yttrium aluminum garnet (YAG), Ta(Y) defect | HSE06 | distance from the Ta atom to its nearest neighbour, O (charge +2) 2.08 Å | displacement of the Ta atom from the lattice site (charge +2) 0.01 Å | distance from the Ta atom to its nearest neighbour, O (charge +1) 2.16 Å | displacement of the Ta atom from the lattice site (charge +1) 0.00 Å | distance from the Ta atom to its nearest neighbour, O (charge 0) 2.26 Å | displacement of the Ta atom from the lattice site (charge 0) 0.00 Å
HfO2 in P42/nmc, Ta on Hf's site | HSE06 (remark: this charge state isn't settled) | distance from the Ta atom to its nearest neighbour, O (charge -3) 2.09 Å | displacement of the Ta atom from the lattice site (charge -3) 0.50 Å
orthorhombic ordered Hf₀.₅Zr₀.₅O₂ in No. 65, Taᵢ defect | r2SCAN | distance from the Ta atom to its nearest neighbour, O (charge -2) 2.19 Å | distance from the Ta atom to its nearest neighbour, O (charge -3) 2.19 Å
rhombohedral indium gallium zinc oxide in No. 160, Ta(In) defect | DD-RSH-CAM | distance from the Ta atom to its nearest neighbour, O (charge +2) 1.98 Å | displacement of the Ta atom from the lattice site (charge +2) 0.05 Å
cuprite (cuprous oxide), Ta(Cu) defect | HSE06 | distance from the Ta atom to its nearest neighbour, O (charge +3) 1.89 Å | displacement of the Ta atom from the lattice site (charge +3) 1.01 Å | distance from the Ta atom to its nearest neighbour, O (charge +1) 1.96 Å | displacement of the Ta atom from the lattice site (charge +1) 0.04 Å | distance from the Ta atom to its nearest neighbour, O (charge 0) 1.82 Å | displacement of the Ta atom from the lattice site (charge 0) 0.65 Å
monoclinic tungsten trioxide in No. 14, Taᵢ defect | HSE06 (remark: this charge state isn't settled) | distance from the Ta atom to its nearest neighbour, O (charge +5) 1.95 Å
tetragonal lead titanate in No. 99, Ta(Pb) defect | r2SCAN | distance from the Ta atom to its nearest neighbour, O (charge +3) 2.08 Å | displacement of the Ta atom from the lattice site (charge +3) 0.28 Å | distance from the Ta atom to its nearest neighbour, O (charge +2) 2.12 Å | displacement of the Ta atom from the lattice site (charge +2) 0.29 Å
tausonite (strontium titanate), Taᵢ defect | r2SCAN | distance from the Ta atom to its nearest neighbour, O (charge +5) 1.83 Å | distance from the Ta atom to its nearest neighbour, O (charge +4) 1.85 Å
tetragonal barium titanate in No. 99, Ta(Ba) defect | r2SCAN (remark: the perfect host is probably unstable at 0 K) | distance from the Ta atom to its nearest neighbour, O (charge +3) 1.91 Å | displacement of the Ta atom from the lattice site (charge +3) 0.96 Å | distance from the Ta atom to its nearest neighbour, O (charge +2) 1.92 Å | displacement of the Ta atom from the lattice site (charge +2) 0.98 Å
rhombohedral yttrium oxyfluoride, Taᵢ defect | HSE06 | distance from the Ta atom to its nearest neighbour, O (charge +5) 1.98 Å | distance from the Ta atom to its nearest neighbour, O (charge +3) 2.19 Å | distance from the Ta atom to its nearest neighbour, O (charge +2) 2.23 Å | distance from the Ta atom to its nearest neighbour, O (charge +1) 2.26 Å
wurtzite zinc oxide in No. 186, Taᵢ defect | r2SCAN (remark: this charge state isn't settled) | distance from the Ta atom to its nearest neighbour, O (charge +5) 1.95 Å
quartz-type germanium dioxide, Ta(Ge) defect | r2SCAN | distance from the Ta atom to its nearest neighbour, O (charge +1) 1.86 Å | displacement of the Ta atom from the lattice site (charge +1) 0.06 Å | distance from the Ta atom to its nearest neighbour, O (charge -1) 1.89 Å | displacement of the Ta atom from the lattice site (charge -1) 0.40 Å
α-tin monoxide, Taᵢ defect | r2SCAN+rVV10 (remark: this charge state isn't settled) | distance from the Ta atom to its nearest neighbour, O (charge +1) 1.97 Å
polar orthorhombic zirconia, Ta(Zr) defect | r2SCAN | distance from the Ta atom to its nearest neighbour, O (charge 0) 1.99 Å | displacement of the Ta atom from the lattice site (charge 0) 0.04 Å | distance from the Ta atom to its nearest neighbour, O (charge -1) 2.09 Å | displacement of the Ta atom from the lattice site (charge -1) 0.07 Å
cubic dysprosium oxide in No. 206, Taᵢ defect | r2SCAN | distance from the Ta atom to its nearest neighbour, O (charge +5) 1.99 Å | distance from the Ta atom to its nearest neighbour, O (charge +4) 2.04 Å | distance from the Ta atom to its nearest neighbour, O (charge +3) 2.13 Å | distance from the Ta atom to its nearest neighbour, O (charge +2) 2.21 Å | distance from the Ta atom to its nearest neighbour, O (charge +1) 2.25 Å | distance from the Ta atom to its nearest neighbour, O (charge 0) 2.28 Å
rutile titanium dioxide in No. 136, Ta(Ti) defect | r2SCAN | distance from the Ta atom to its nearest neighbour, O (charge 0) 1.95 Å | displacement of the Ta atom from the lattice site (charge 0) 0.03 Å
ceria (CeO₂), Ta(Ce) defect | r2SCAN | distance from the Ta atom to its nearest neighbour, O (charge +1) 1.94 Å | displacement of the Ta atom from the lattice site (charge +1) 0.02 Å
rhombohedral PZT 50/50 in No. 160, Ta(Pb) defect, substitutional site 3a, coordination number 9 with O ligands, mean bond length at the site 2.77 Å | DD-RSH-CAM (remark: this charge state isn't settled) | distance from the Ta atom to its nearest neighbour, O (charge +3) 1.87 Å | displacement of the Ta atom from the lattice site (charge +3) 0.74 Å | distance from the Ta atom to its nearest neighbour, O (charge +2) 1.87 Å | displacement of the Ta atom from the lattice site (charge +2) 0.79 Å | distance from the Ta atom to its nearest neighbour, O (charge +1) 1.93 Å | displacement of the Ta atom from the lattice site (charge +1) 1.69 Å